Simulation summary

* Ge4SSe2Te, Se-site Br (Br_Se) (site 1 of 2) in a sheet, 1 in every 8 substituted: DFT (PBEsol) (remark: doubtful) work function φ 4.17 eV
* Ba2TaO4 in I4/mmm, tetragonal, (0 0 1) slab, 13.3 Å thick: HISS (remark: doubtful) work function φ 2.61 eV
* Mg2Sc2Zr, film, in (001) orientation,, thickness ≈ 11 Å, indices referred to the ordered cell, Ag substituted for the outermost Mg: hybrid DFT (HSE06) work function φ 3.86 eV
* In3Se2 in R-3m, rhombohedral, (10-11) slab, 3.5 Å thick: r²SCAN+D4 (remark: doubtful) work function φ 4.14 eV
* B20 MnSi in P213, (001) surface, 8.9 Å film: DFT (PBEsol) work function φ 4.34 eV
* FeIr5 in Cm, (010) surface, 5.4 Å film: hybrid DFT (HSE06) (remark: doubtful) work function φ 4.90 eV
* CuGe3As4 in Pmn21, orthorhombic, (0 1 0) slab, 13.3 Å thick: DFT (PBEsol) work function φ 4.83 eV
* CuIn3 in P21/m, monoclinic, (0 1 0) slab, 7.9 Å thick: DFT (r2SCAN) work function φ 3.93 eV